Computed values

According to a calculation of effective masses (r²SCAN on HSE06's structure, without spin-orbit coupling), BaMgO$_2$ (space group P3$_1$21) has a splitting between the spin-up and spin-down valence band maxima of 0.00 eV.